Calculated properties

formula & case & functional & remark & result \\
\hline
amorphous SiO2 film surface with an areal OH density of 4.1/nm² & tricarbonyl(trimethylenemethane)ruthenium adsorbed on a full inhibitor layer of butylphosphonic acid (bound by BuPO3H2 + OH* → PC4H10O3* + H2O; 3.4 per nm²), less one molecule per cell,, simulation cell cross-section 1.45 nm² & transition-state theory on HSE06-D3(BJ)//r2SCAN+rVV10 & not checked against measurements; one patch of a glass that a learned potential made; the slab has a lower form; with estimated vibrations & kB T² d ln k_des/dT for molecular desorption at 250 °C 0.60 eV; lg(k_des/s⁻¹), molecular desorption, T = 150 °C 10.4; lg(k_des/s⁻¹), molecular desorption, T = 250 °C 11.8; lg(k_des/s⁻¹), molecular desorption, T = 350 °C 12.7 \\
TiN(111), with a full layer of O in the places of the next N, and H on one O in three & (cyclopentadienyl)trimethoxohafnium adsorbed, 0.93 nm² cell & transition-state theory on rev-vdW-DF2//r2SCAN+rVV10 & not checked against measurements; crowded by its periodic images & kB T² d ln k_des/dT for molecular desorption at 250 °C 1.35 eV; lg(k_des/s⁻¹), molecular desorption, T = 150 °C 6.0; lg(k_des/s⁻¹), molecular desorption, T = 250 °C 9.1; lg(k_des/s⁻¹), molecular desorption, T = 350 °C 11.1; lg(k_des/s⁻¹), molecular desorption, T = 450 °C 12.6 \\
amorphous HfO2 film surface with an areal OH density of 6.7/nm² & HfI4 adsorbed on a full inhibitor layer of acetylacetone (enol) (bound by Hacac + OH* → C5H7O2* + H2O; 3.3 per nm²), less one molecule per cell,, simulation cell cross-section 1.19 nm² & transition-state theory on rev-vdW-DF2//r2SCAN+rVV10 & not checked against measurements; one patch of a glass that a learned potential made; with estimated vibrations & kB T² d ln k_des/dT for molecular desorption at 250 °C 0.97 eV; lg(k_des/s⁻¹), molecular desorption, T = 150 °C 7.0; lg(k_des/s⁻¹), molecular desorption, T = 250 °C 9.2; lg(k_des/s⁻¹), molecular desorption, T = 350 °C 10.7 \\
β-Si3N4(0001) with 6.0 × 10¹⁴ cm⁻² OH and 6.0 × 10¹⁴ cm⁻² NH & MoF6 adsorbed, simulation cell cross-section 1.50 nm² & transition-state theory on HSE06-D3(BJ)//r2SCAN+rVV10 & not checked against measurements; includes a surface proton's move; the slab has a lower form & kB T² d ln k_des/dT for molecular desorption at 250 °C 0.47 eV; lg(k_des/s⁻¹), molecular desorption, T = 150 °C 11.4; lg(k_des/s⁻¹), molecular desorption, T = 250 °C 12.5 \\
pristine W(110) & dimethylbis(methylcyclopentadienyl)hafnium adsorbed, simulation cell cross-section 1.13 nm² & transition-state theory on optB88-vdW//r2SCAN+rVV10 & not checked against measurements; crowded by its periodic images; the adsorbed molecule has a nearly broken bond & kB T² d ln k_des/dT for molecular desorption at 250 °C 2.13 eV; lg(k_des/s⁻¹), molecular desorption, T = 150 °C -4.9; lg(k_des/s⁻¹), molecular desorption, T = 250 °C 0.0; lg(k_des/s⁻¹), molecular desorption, T = 350 °C 3.2; lg(k_des/s⁻¹), molecular desorption, T = 450 °C 5.6 \\
pristine C54-TiSi2(001) & MoO2Cl2 adsorbed on a full inhibitor layer of butanethiol (bound by BuSH → C4H9S* + H*; 5.1 per nm²), simulation cell cross-section 1.57 nm² & transition-state theory on optB88-vdW//r2SCAN+rVV10 & not checked against measurements; the slab has a lower form; with estimated vibrations & kB T² d ln k_des/dT for molecular desorption at 400 °C 0.62 eV; lg(k_des/s⁻¹), molecular desorption, T = 250 °C 10.4; lg(k_des/s⁻¹), molecular desorption, T = 400 °C 11.8; lg(k_des/s⁻¹), molecular desorption, T = 550 °C 12.6 \\
pristine Mo(110) & MoO2Cl2 adsorbed on a full inhibitor layer of butylphosphonic acid (bound by BuPO3H2 → PC4H10O3* + ½ H2; 5.9 per nm²), simulation cell cross-section 1.54 nm² & transition-state theory on optB88-vdW//r2SCAN+rVV10 & not checked against measurements; the adsorbed precursor is ionized, so this holds only at about one per cell; with estimated vibrations & kB T² d ln k_des/dT for molecular desorption at 400 °C 0.65 eV; lg(k_des/s⁻¹), molecular desorption, T = 250 °C 10.2; lg(k_des/s⁻¹), molecular desorption, T = 400 °C 11.6; lg(k_des/s⁻¹), molecular desorption, T = 550 °C 12.5 \\
pristine Ru(0001) & bis(ethylcyclopentadienyl)ruthenium adsorbed on a full inhibitor layer of aniline (bound by aniline → C6H6N* + ½ H2; 1.9 per nm²), simulation cell cross-section 1.57 nm² & transition-state theory on rev-vdW-DF2//r2SCAN+rVV10 & not checked against measurements; with estimated vibrations & kB T² d ln k_des/dT for molecular desorption at 250 °C 0.75 eV; lg(k_des/s⁻¹), molecular desorption, T = 150 °C 9.2; lg(k_des/s⁻¹), molecular desorption, T = 250 °C 11.0; lg(k_des/s⁻¹), molecular desorption, T = 350 °C 12.1 \\
amorphous Al2O3 with 7.2 OH per nm² & MoO2Cl2 adsorbed on a full inhibitor layer of acetic acid (bound by AcOH + OH* → C2H3O2* + H2O; 5.4 per nm²), less one molecule per cell,, 1.11 nm² cell & transition-state theory on optB88-vdW//r2SCAN+rVV10 & not checked against measurements; one patch of a glass that a learned potential made; the reference layer relaxed to a lower form; the slab has a lower form; with estimated vibrations & kB T² d ln k_des/dT for molecular desorption at 400 °C 1.13 eV; lg(k_des/s⁻¹), molecular desorption, T = 250 °C 6.9; lg(k_des/s⁻¹), molecular desorption, T = 400 °C 9.4; lg(k_des/s⁻¹), molecular desorption, T = 550 °C 10.9 \\
amorphous TiO2 film surface with an areal OH density of 4.1/nm² & butylphosphonic acid adsorbed, simulation cell cross-section 1.46 nm² & transition-state theory on optB88-vdW//r2SCAN+rVV10 & not checked against measurements; one patch of a glass that a learned potential made & kB T² d ln k_des/dT for molecular desorption at 250 °C 2.15 eV; lg(k_des/s⁻¹), molecular desorption, T = 150 °C -4.6; lg(k_des/s⁻¹), molecular desorption, T = 250 °C 0.4; lg(k_des/s⁻¹), molecular desorption, T = 350 °C 3.7; lg(k_des/s⁻¹), molecular desorption, T = 450 °C 6.1 \\
unpassivated, adsorbate-free p(2x2) Si(100) with asymmetric surface dimers & SiH4 adsorbed, simulation cell cross-section 1.18 nm² & transition-state theory on optB88-vdW//r2SCAN+rVV10 & not checked against measurements & kB T² d ln k_des/dT for molecular desorption at 250 °C 0.33 eV; lg(k_des/s⁻¹), molecular desorption, T = 150 °C 10.8; lg(k_des/s⁻¹), molecular desorption, T = 250 °C 11.6; lg(k_des/s⁻¹), molecular desorption, T = 350 °C 12.1; lg(k_des/s⁻¹), molecular desorption, T = 450 °C 12.4 \\
bare Pt(111) & trichloro(cyclopentadienyl)hafnium adsorbed, 1.07 nm² cell & transition-state theory on optB88-vdW//r2SCAN+rVV10 & not checked against measurements; its electronic state is in doubt & kB T² d ln k_des/dT for molecular desorption at 250 °C 1.42 eV; lg(k_des/s⁻¹), molecular desorption, T = 150 °C 1.7; lg(k_des/s⁻¹), molecular desorption, T = 250 °C 4.9; lg(k_des/s⁻¹), molecular desorption, T = 350 °C 7.1; lg(k_des/s⁻¹), molecular desorption, T = 450 °C 8.7 \\